Calculated properties

| crystal | space group | system | method | result |
|---|---|---|---|---|
| Y6PdCu5 | Cmmm | - | r2SCAN | length of lattice vector a 4.905 Å; length of lattice vector b 14.74 Å; lattice parameter c 6.938 Å |
| Rb2SbF5 | Cmcm | - | HSE06 | length of lattice vector a 6.491 Å; length of lattice vector b 14.50 Å; lattice parameter c 6.829 Å |
| KNaCuAs | P2_1/m | Ag replacing Cu (Ag_Cu), 1 in 8 | r2SCAN | length of lattice vector a 5.698 Å; length of lattice vector b 5.428 Å; lattice parameter c 6.526 Å; average of the 2 shortest interatomic distances from the doping site 2.505 Å; volume change per atom 1.271 % |
| Mg14CoGe13O42 | R3 | - | r2SCAN | length of lattice vector a 13.10 Å; lattice parameter c 13.74 Å |
| MoIr3Al2 | P4/mmm | - | r2SCAN | length of lattice vector a 2.878 Å; lattice parameter c 10.03 Å; mass density 14.52 g/cm^3; mean nearest-neighbor separation 2.603 Å; shortest interatomic contact 2.570 Å |
| chalcopyrite CdGeP2 | I-42d | Pt substituting for Cd, 1 in 10 | HSE06 | length of lattice vector a 5.765 Å; lattice parameter c 10.64 Å; average of the 4 shortest interatomic distances from the doping site 2.350 Å; volume change per atom -1.678 % |
| Pt2CuAl | P4/mmm | Sc substituting for Cu, 1 in 8 | r2SCAN | length of lattice vector a 3.993 Å; lattice parameter c 3.520 Å; average of the 12 shortest interatomic distances from the doping site 2.778 Å; volume change per atom 2.023 % |
| Ni6In2SnSb | P-6m2 | Pt replacing Ni (Pt_Ni) (next to 2 In, 6 Ni and 3 Sb), 1 in 24 | r2SCAN | length of lattice vector a 4.178 Å; lattice parameter c 10.34 Å; average of the 11 shortest interatomic distances from the doping site 2.688 Å; volume change per atom 1.675 % |
| NaAgO | Cmme | Co replacing Ag (Co_Ag), 1 in 8 | r2SCAN | length of lattice vector a 5.597 Å; length of lattice vector b 6.132 Å; lattice parameter c 5.288 Å; average of the 2 shortest interatomic distances from the doping site 1.822 Å; volume change per atom -1.081 % |
| ZrSnS3Se | Pmn2_1 | - | HSE06+D3 | length of lattice vector a 3.684 Å; length of lattice vector b 6.480 Å; lattice parameter c 12.31 Å; mass density 4.350 g/cm^3; mean nearest-neighbor separation 2.565 Å; mean interlayer spacing ⟨d⟩ 6.158 Å |
| VAl12 | Im-3 | - | r2SCAN | length of lattice vector a 7.526 Å |
| TaNb2MoCo12 | I4mm | - | r2SCAN | length of lattice vector a 5.075 Å; lattice parameter c 14.36 Å |